DFT results

crystal; case; theory; remark; Ti Bader charge [e]; total Bader charge on the ligands [e]; distance the Ti atom is displaced outwards [Å]; minimum bond length of the Ti atom to the surface [Å]; number of surface atoms still bonded to the Ti atom
fluorinated anatase TiO2(101), with 10.3 F per nm²; top Ti atom (originally bonded to 4 O and 2 F) carrying 3 H (the surface has 3 F fewer), 1.16 nm² cell; r2SCAN+rVV10; a state may be metastable; 2.14; -1.26; -0.24; 1.82; 4